{"compound": "tetragonal Li6Po2Se", "space_group": "I4/mmm", "method": "r²SCAN", "energy above hull [meV/atom]": 26, "cohesive energy [eV/atom]": 2.94, "density [g/cm³]": 4.40, "formation energy with spin-orbit coupling [eV/atom]": -1.064}
{"compound": "orthorhombic Pd2Ta", "space_group": "Immm", "method": "r²SCAN", "mean Bader basin volume (Ta) [Å³]": 13.6, "mean Bader basin volume (Pd) [Å³]": 16.5}
{"compound": "orthorhombic Ni4Y3Zn4", "space_group": "Immm", "method": "r²SCAN", "colour CIELAB (L*)": 84, "colour CIELAB (a*)": -1, "colour CIELAB (b*)": 2, "colour CIELAB (C*)": 3}
{"compound": "hexagonal Ca2IOs2", "space_group": "P63/mmc", "method": "r2SCAN+rVV10", "mean interband ε2 from 800 to 2500 nm": 15}
{"compound": "monoclinic Ag4Cl7Cu", "space_group": "Cm", "method": "r2SCAN+U+rVV10", "net magnetic moment [μB per atom]": 0.11}
{"compound": "MgSO4·5H2O", "space_group": "P-1", "method": "r2SCAN+rVV10", "nearest neighbours (H–O) [Å]": 0.97, "nearest neighbours (S–O) [Å]": 1.47, "nearest neighbours (Mg–O) [Å]": 2.02}
{"compound": "triclinic FeLa4Sn", "space_group": "P-1", "method": "r²SCAN", "nearest neighbours (Fe–Fe) [Å]": 2.47, "nearest neighbours (La–Fe) [Å]": 2.92, "nearest neighbours (La–Sn) [Å]": 3.27}
{"compound": "orthorhombic AlSi2Y6", "space_group": "Immm", "method": "r²SCAN", "mean Bader basin volume (Y) [Å³]": 21.9, "mean Bader basin volume (Al) [Å³]": 42.9, "mean Bader basin volume (Si) [Å³]": 30.2}
{"compound": "FrLiPbS2", "space_group": "C2/m", "method": "r2SCAN+rVV10", "formation energy [eV per atom]": -1.09}
{"compound": "orthorhombic CoIn2La", "space_group": "Cmcm", "method": "r²SCAN", "resistivity times mean free path along worst axis [×10⁻¹⁶ Ω m²]": 27.7}
{"compound": "monoclinic VO(SO4)·3H2O", "space_group": "P21/c", "method": "r2SCAN+U+rVV10 shifted to the HSE06 gap", "refractive index at 589 nm (perpendicular to the bc plane)": 1.59, "refractive index at 589 nm (along b)": 1.63, "refractive index at 589 nm (along c)": 1.69}
{"compound": "orthorhombic GePdPt2", "space_group": "Fmmm", "method": "r²SCAN", "quadrupole coupling size (Ge) [MHz]": 29.5, "highest NQR line (Ge) [MHz]": 4.90}
{"compound": "tetragonal AlTi2V", "space_group": "P4/mmm", "method": "r²SCAN", "mean interband ε2 from 800 to 2500 nm": 30}
{"compound": "monoclinic Ga4La3Mg2", "space_group": "C2/m", "method": "r²SCAN", "permittivity at 633 nm (ε1)": 4.2, "permittivity at 633 nm (ε2)": 22}
{"compound": "monoclinic GeIn2Li2S6", "space_group": "Cc", "method": "r²SCAN", "distance to the next valence band [eV]": 0.00}
{"compound": "VPt2Ag", "space_group": "P4/mmm", "method": "r²SCAN", "absorption of a small sphere in water (400 to 700 nm) [μm²/μm³]": 12, "absorption of a small sphere in water (700 to 1350 nm) [μm²/μm³]": 4.1}